* Sc3Se (Cmcm, no. 63): r²SCAN+rVV10 (remark: the magnetic order is undecided) total magnetic moment per atom 0.00 Bohr magnetons per atom